compound & system & functional & mean Al-Al bond length between it and the surface before the kick [Å] & length of the group's internal Al-Br bond before the kick [Å] & group Bader charge q$_{Bader}$ before recoil [e] & Bader charge on the kicked Al atom before the kick [e] & average QTAIM charge of the Al atoms directly bonded to it before the impulse [e] \\
\hline
(111)-oriented aluminum with 1.2 × 10¹⁴ bromine atoms/cm² added to its bare surface & recoil ejection of AlBr from the surface, AlBr group with 6 Al–Al bonds to the solid and its Al at 2.37 Å below the outermost atom, launched as a whole along the outward normal, 0.83 nm² surface cell, T = 0 K & DFT-r2SCAN & 2.86 & 2.37 & -0.04 & 0.74 & 0.00 \\